Simulation summary

## ZnRu₂Nb (Fm3̄m, cubic)
r²SCAN results
E_form: -0.33 eV atom⁻¹

## VTi5C6 (C2/m), +1.5% biaxial strain in the (100) plane
GGA-PBEsol results
electronic DOS in a window of about ±0.4 eV centered on the Fermi energy: 0.266 states/eV per atom
E_strained − E_unstrained: 7.632 meV atom⁻¹
direction-averaged in-plane stress σ_ip (positive for tension): 8.381 GPa

## IrHfSb (P4₂/mmc, tetragonal)
HSE12s results
calculated band gap E_g: 0.00 eV

## WSi (P213)
LDA results
remark: doubtful: it includes the strain energy of another functional's geometry
E_form: -0.26 eV atom⁻¹

## Ti2Pt8Zn3InGa2 (I4/mmm)
r²SCAN results
V/N: 15.1 Å³ per atom

## Pt₈TaZr (Cmmm, orthorhombic)
EAM (force field) results
remark: without LO-TO splitting
maximum zone-center phonon frequency (no LO-TO splitting): 208 1/cm

## SnSc₂BaO₆ (P4/mmm, tetragonal)
GGA-PBEsol results
E_form: -2.43 eV atom⁻¹

## Pd₂WSe₆ (C2/m, monoclinic)
r2SCAN+rVV10 results
electronic DOS in a window of about ±0.2 eV centered on the Fermi energy: 0.620 states/eV per atom